Simulation summary

Calculations on a gate stack of 2 nm HfO2 on 1.6 nm SiO2 with isolated Zr dopants in the HfO2 with r2SCAN (Freysoldt) yield an Eb of 0.000 eV, a log10 of the gate threshold voltage drift in mV of -0.627, a log10 gate leakage (A/cm^2) of -4.15 and a log10 of the burst (telegraph) noise in µV of 1.88.